Simulation summary

According to r2SCAN, an O atom (bonded to 3 Ga; 2.50 Å from the defect) at an O vacancy with one H 2.0 Å away (charge -1; as H on metal; the missing O was bonded to 3 Ga; the metals nearest to the vacant site are Ga at 1.2 Å, Ga at 1.5 Å, Ga at 2.9 Å, Ga at 3.3 Å and Ga at 3.5 Å) in a-GaZnO (Ga:Zn = 5:1) (remark: such values missed their lab check; a learned potential made the glass; metals trap two of the electrons; includes a lasting rearrangement of the glass; the sign means little, as η is near 1) has an electric quadrupole coupling constant C_Q of the O-17 nucleus of -5.04 MHz and an EFG asymmetry parameter η of 0.95.
According to HSE06 on r²SCAN geometries, an O atom (bonded to 3 Ga; 2.98 Å from the defect) at an O vacancy holding one H (charge +1; as H on metal; the missing O was bonded to 3 Ga; nearest metals Ga at 2.0 Å, Ga at 2.1 Å, Ga at 2.2 Å, In at 3.5 Å and In at 3.7 Å) in a-InGaO (In:Ga = 1:5) (remark: such values missed their lab check; a learned potential made the glass) has an electric quadrupole coupling constant C_Q of the O-17 nucleus of 6.55 MHz.